DFT results

4H-silicon carbide, potassium at the carbon position, 4H polytype, hexagonal (h) C site, charge +1, 2 unpaired electrons by DFT-HSE06 (remark: from a small supercell, whose images affect the defect strongly) => on-site force constant of K along the softest direction 6.1 eV/Å², intermediate principal on-site spring constant k<sub>mid</sub> of potassium 6.2 eV/Å², on-site force constant of K along the stiffest direction 6.3 eV/Å²